{"formula": "low-density amorphous InGaZnO₄ (5.24 g/cm³)", "case": "Zn atom (bonded to 4 O; 2.96 Å from the defect) at interstitial H (charge -1; as H on metal; nearest metals Ga at 1.5 Å, Ga at 2.8 Å, Zn at 3.0 Å, Ga at 3.1 Å and Zn at 3.7 Å)", "xc": "HSE06 on r2SCAN geometries", "remark": "such values missed their lab check; a learned potential made the glass; usually not the lowest form at this charge", "electric quadrupole interaction constant C_Q(⁶⁷Zn) [MHz]": 32.8}
{"formula": "amorphous Ga-Zn-O with Ga:Zn = 1:5", "case": "Zn atom (neighbours O at 1.91, 1.95 and 2.01 Å; H at 1.66 Å; nearest metal Ga at 2.76 Å; 1.5 Å from the defect) at an O vacancy holding one H (charge +1; as H on metal; the missing O was bonded to 1 Ga and 3 Zn; nearest metals Zn at 1.5 Å, Zn at 2.1 Å, Zn at 2.1 Å, Ga at 2.4 Å and Zn at 3.4 Å)", "xc": "LAK on r2SCAN geometries", "remark": "such values missed their lab check; a learned potential made the glass", "electric quadrupole interaction constant C_Q(⁶⁷Zn) [MHz]": 16.3, "quadrupolar asymmetry": 0.75}
{"formula": "amorphous In-Zn-O with In:Zn = 1:3", "case": "Zn atom (bonded to 4 O at 1.96 to 2.00 Å), melt-quench model no. 4, without defects", "xc": "r²SCAN", "remark": "such values missed their lab check; a learned potential made the glass", "electric quadrupole interaction constant C_Q(⁶⁷Zn) [MHz]": -12.8, "quadrupolar asymmetry": 0.62}
{"formula": "amorphous InGaZnO_x (In/Ga/Zn molar ratio 1/1/4)", "case": "Zn atom (bonded to 4 O at 1.92 to 2.00 Å), melt-quench model no. 4, without defects", "xc": "LAK on r2SCAN geometries", "remark": "such values missed their lab check; a learned potential made the glass", "electric quadrupole interaction constant C_Q(⁶⁷Zn) [MHz]": -14.4}